Calculated properties

## Y4Au3Zn intermetallic in No. 123, (1 1 0) slab, thickness t = 10.1 Å
r2SCAN results
surface formation energy: 1.09 J/m²

## ThIrSi3 (thorium iridium silicide) in No. 107, (1 0 0) slab, thickness t = 8.5 Å
PBEsol results
D(E) averaged from about 0.2 eV below to about 0.2 eV above EF: 0.344 states/eV per atom

## Mo4Ti4C3N5 in No. 156, B-on-N substitution (BN) (site 3 of 5), B doping level: 20%
HSE06 results
D(E) averaged from about 0.4 eV below to about 0.4 eV above EF: 0.452 states/eV per atom

## Ga4InP2Sb3 in No. 160
HSE06 results
remark: doubtful: it includes the strain energy of another functional's geometry
E_form: -0.28 eV/atom

## Pb2SnSr3Ba3Ge3 in No. 5
r2SCAN results
crystallographic density Dx: 5.645 g/cc
average nearest-neighbor distance ⟨dNN⟩: 3.159 Å
lattice parameter a: 10.31 Å
lattice parameter b: 12.24 Å
unit cell dimension c: 6.790 Å
β angle of the conventional unit cell: 101.7 deg

## BaAgInP2 in C2/m, (100) surface, 12.9 Å film
vdW-DF-C09 results
remark: doubtful: it includes the strain energy of another functional's geometry
surface formation energy: 0.58 J/m²

## TaNb3O8 in Immm, (001) surface, 7.0 Å film
PBEsol results
surface formation energy: 1.07 J/m²

## BaTiV2O8 (barium titanium vanadium oxide) in No. 164
GW (G0W0 from r2SCAN) results
theoretical smallest direct gap: 4.276 eV

## SnGe3C2 in P3m1, (11-20) surface, 3.6 Å film
r2SCAN+D3(BJ)+SOC results
theoretical VBM–CBM gap: 0.33 eV

## FeCoSi in Pnma, Ir substituting for Co, 12.5% Ir
PBEsol+DMFT results
largest long-lived d-shell local moment in the paramagnetic state: 1.170 Bohr magnetons
maximum equal-time d-shell moment: 1.996 Bohr magnetons

## wurtzite-stannite SnZnCu2S4, Bi-on-S substitution (BiS) (site 3 of 3), 1/16 substitution
PBEsol results
remark: doubtful: the moment doesn't fit the electron count, so bands are partly filled on this k-mesh
total magnetization of the cell: 0.877 Bohr magnetons
largest local spin magnetic moment μ_spin: 0.143 Bohr magnetons

## ZnCd2S2Te in No. 156, (11-20) slab, thickness t = 6.2 Å
r2SCAN results
surface formation energy: 0.27 J/m²